Calculated properties

crystal, space group, case, functional, remark, result, lab value
monoclinic Ni2Co2GeSi3, Pm, -, PET-OMat-S (machine-learned potential), -, shear modulus (Hill average) 69.73 GPa; Young's modulus (Hill average) 183.7 GPa; Poisson's ratio (Hill average) 0.317; longitudinal speed of sound in a polycrystal 6.285 km/s; transverse speed of sound in a polycrystal 3.251 km/s; elastic Debye temperature 468.9 K, -
tetragonal Al2Cd2Li, P4/nmm, -, PBEsol, -, density 4.537 g/cm³; mean distance to the nearest neighbour 2.768 Å; lattice constant a 4.032 Å; lattice constant c 12.87 Å; mean distance from the Cd site to its first shell of neighbours 2.867 Å, -
cubic ordered Hf0.75Zr0.25C, Pm-3m, in the unit cell of Hf3TaC4, PBEsol, -, bulk modulus 295 GPa, -
rhombohedral MnCaSSe, R3m, -, LDA, not the ground state, magnetic moment 1.24 μB per atom, -
monoclinic NbIr2VO8, Pm, -, PBEsol, "doubtful: the average over energy may be far from the value at the Fermi level itself, and can even change the other way", density of states within about 0.4 eV of the Fermi level 0.465 states/eV per atom, -
BiAlO3, R3m, -2% biaxial strain in the (0001) plane, PBE, -, volume 11.1 Å³ per atom, -
triclinic Fe2SrP4O14, P-1, -, PBE+U, -, formation energy -2.64 eV per atom, -
monoclinic V3HfO8, Pm, -, PBE, -, formation energy -2.58 eV per atom, -
tetragonal NiFe2Co, P4mm, -, PET-OMat-S (machine-learned potential), -, lowest optical phonon at the zone centre (negative if imaginary) 118.6 cm⁻¹, -
HfRu2MoO8, P2/m, -, LAK, -, density of states within about 0.4 eV of the Fermi level 0.649 states/eV per atom, -
rhombohedral ZnNiLa2S6, R-3, external pressure of 4 GPa, BLYP, -, density of states at the Fermi level 0.403 states/eV per atom, -
monoclinic Y2GeSiO7, Cm, -1% uniaxial strain parallel to [001], PBEsol, -, "hole mass (harmonic mean over directions) 2.671 m_e; energy relative to the unstrained cell 0.504 meV/atom; uniaxial stress, positive in tension -1.079 GPa", -
half-Heusler PtTiGe, F-43m, -, HSE06, -, theoretical band gap 1.66 eV, -
BaAlGa, P-6m2, -, rSCAN, -, theoretical band gap 0.00 eV, -
YInO3, R32, -, WC, -, electron effective mass 0.32 electron masses, -
AlSe (aluminum monoselenide), -, nanosheet, HSE06@PBE, -, ionization energy 5.52 eV, -
InTaO2, R-3m, at 15 GPa, LDA, -, density of states within about 0.2 eV of the Fermi level 0.294 states/eV per atom, -
hexagonal ordered Ge0.75Sn0.25, P-6m2, -, MACE-MPA-0 (machine-learned potential), -, volume 26.2 Å³ per atom, -
orthorhombic Cu2NbZr, Amm2, -, PET-OMat-S (machine-learned potential), without LO-TO splitting, highest zone-center phonon 245 cm⁻¹, -
trigonal MgPbSSe, P3m1, -, PBEsol, -, volume 30.0 Å³ per atom, -
orthorhombic ordered Sn0.125Ge0.875, Pmm2, -, PBE, -, volume 25.3 Å³ per atom, -
antiperovskite ZnMn3C, Pm-3m, "collinear AFM, moments changing sign from one (111) plane to the next", PBE, -, density of states within about 0.4 eV of the Fermi level 0.895 states/eV per atom; largest spin moment on one atom 1.838 μB; energy relative to the ferromagnetic start 34.02 meV per Mn atom, "ZnMn3C (cubic, Pm-3m): ordered moment = 1.6 μB (for Mn, ferromagnetic cubic phase, between 233 K and 380 K)"
hexagonal EuGe2 (europium digermanide), P6/mmm, -, PBEsol, -, magnetic moment 2.29 μB per atom, -
alpha-titanium, P63/mmc, -, PBE, -, density of states at the Fermi level 0.946 states/eV per atom, -